[r2SCAN] amorphous MoN with one Mo atom replaced by B, site average (remark: not checked against measurements; a learned potential made the glass; only 1 site gave a value; sites were chosen for an easy hop of the host's atom): vacancy binding energy, E_b, with a neighbouring Mo vacancy (positive if attractive) = 0.99 eV